The reaction MoCl5 → MoCl4* + Cl* at a full inhibitor layer of C6H6 (bound by C6H6 → C6H5* + ½ H2; 2.7 per nm²) on bare W(110) (1.48 nm² cell, gas at 10 Pa) was studied in transition-state theory on optB88-vdW//r2SCAN+rVV10 (remark: not checked against measurements; each molecule is taken to wait as the bound ion; from a constrained structure, not a true saddle; the adsorbed precursor is ionized, so this holds only at about one per cell; the inhibitors move aside, over an unknown barrier; the product can fall back, so it assumes a further step that takes 1 s; the rate leaves out the wait in a deeper state, so may be far too fast; the top may be a constrained point on the way into the layer; the top may be too high; with estimated vibrations), where its log10 of the net rate per site in s⁻¹, ignoring competing reactions (250 °C) equals -4.9 and its log10 of the net rate per site in s⁻¹, ignoring competing reactions (400 °C) equals -2.4.

Within transition-state theory on rev-vdW-DF2//r2SCAN+rVV10, bis(cyclopentadienyl)ruthenium adsorbed on H-terminated Ru(0001) with one H atom in every fcc hollow (surface cell area 1.01 nm²) (remark: not checked against measurements; another reaction may be faster) is found to have a Arrhenius activation energy of molecular desorption (250 °C) of 0.41 eV, a log10 of the rate constant of molecular desorption in s⁻¹ (150 °C) of 11.0, a log10 of the rate constant of molecular desorption in s⁻¹ (250 °C) of 12.0, a log10 of the rate constant of molecular desorption in s⁻¹ (350 °C) of 12.6 and a log10 of the rate constant of molecular desorption in s⁻¹ (450 °C) of 13.0.

The reaction [C4H7O2]* + HfCl4 → Cl* + [C4H7O2]HfCl3* at a full inhibitor layer of butanoic acid (bound by nPrCOOH + OH* → C4H7O2* + H2O; 5.0 per nm²) on amorphous HfO2 with 6.7 OH per nm² (1.19 nm² cell) was studied in rev-vdW-DF2//r2SCAN+rVV10 (remark: not checked against measurements; in the adsorbed product the ligand only bridges to the surface; one patch of a glass that a learned potential made), where its reaction energy (from the separated reactants to the adsorbed products) equals 0.07 eV.

Within transition-state theory on r2SCAN+rVV10, the reaction O-H* + Ru(acac)2(CO)2 → O-Ru(acac)(CO)2* + Hacac (Ru(acac)2(CO)2 = bis(acetylacetonato)dicarbonylruthenium) at a full inhibitor layer of bis(dimethylamino)dimethylsilane (bound by SiMe2(NMe2)2 + H* → SiC4H12N* + C2H7N; 2.1 per nm²) on a-SiO$_{2}$ with a surface OH coverage of 4.1 per nm² (10 Pa gas pressure, 1.45 nm² cell) (remark: not checked against measurements; from a constrained structure, not a true saddle; one patch of a glass that a learned potential made; the slab has a lower form; the top may be a constrained point on the way into the layer; with estimated vibrations) is found to have a log10 of the net rate per site in s⁻¹, ignoring competing reactions (150 °C) of -18.6, a log10 of the net rate per site in s⁻¹, ignoring competing reactions (250 °C) of -15.8 and a log10 of the net rate per site in s⁻¹, ignoring competing reactions (350 °C) of -13.9.